* homogeneous gas-phase protolytic reaction between Sn(NH$_2$)$_3$Cl and NH$_3$ producing Sn(NH$_2$)$_4$ and HCl: ωB97X-D3(BJ) entropy of reaction at 298 K and 1 bar -15.5 J/(mol K), zero-point energy difference (products minus reactants) -8.9 kJ mol⁻¹